First-principles data

fluorite-type cobalt disilicide(111) surface (12.3 Å film) was studied in RPBE, where its density of states within about 0.2 eV of the Fermi level equals 0.517 states/eV per atom.

A (001) film of HfNi (about 8 Å thick, with Ti for the outermost Hf) was studied in LDA, where its density of states within about 0.2 eV of the Fermi level equals 1.085 states/eV per atom.

The (001) surface of Hf2TiN3 (I4/mmm) (20.2 Å film) was studied in PBE, where its density of states within about 0.2 eV of the Fermi level equals 0.363 states/eV per atom.

A (100)-oriented surface of TiAg intermetallic (P4/nmm, No. 129) (5.7 Å film) was studied in LDA, where its density of states within about 0.2 eV of the Fermi level equals 1.097 states/eV per atom.

A (110)-oriented surface of lithium titanium oxide LiTiO₂ (P4/mmm, No. 123) (10.5 Å film) was studied in LDA, where its density of states within about 0.2 eV of the Fermi level equals 0.275 states/eV per atom.

L12-ordered Au₃Cu(111) surface (9.2 Å film) was studied in PBE+D3 (remark: doubtful: the k-mesh, or the interpolation on it, may be too coarse), where its density of states within about 0.2 eV of the Fermi level equals 0.235 states/eV per atom.

D019 NbCo₃(0001) surface (4.1 Å film) was studied in PBEsol, where its density of states within about 0.2 eV of the Fermi level equals 1.972 states/eV per atom.

Within PBEsol, a (11-20)-oriented surface of vanadium tantalum carbide VTaC₂ (R-3m, No. 166) (4.6 Å film) is found to have a density of states within about 0.2 eV of the Fermi level of 0.637 states/eV per atom.